{"compound": "Rh2PdInB", "space_group": "P4/mmm", "method": "r2SCAN", "ε″ (interband, 0.5 eV)": 28, "ε″ (interband, 0.75 eV)": 33, "ε″ (interband, 1 eV)": 48, "ε″ (interband, 1.25 eV)": 39, "ε″ (interband, 1.5 eV)": 33, "ε″ (interband, 2 eV)": 20}
{"compound": "tetragonal Pt4SbSi3Sr2", "space_group": "P-4m2, No. 115", "method": "r2SCAN", "ε″ (interband, 3 eV)": 5.6, "ε″ (interband, 5 eV)": 6.5}